DFT results

Crystal, Case, Functional, Result
gaseous Ru(CO)3(NCMe), name: (acetonitrile)tricarbonylruthenium, ωB97M-V//ωB97X-D3(BJ), ΔE for anion relaxation from the neutral geometry to a rearranged structure -0.63 eV
gaseous Co(EtCp)F, name: (ethylcyclopentadienyl)fluorocobalt, ωB97M-V//ωB97X-D3(BJ), E(anion//anion) − E(anion//neutral) -0.08 eV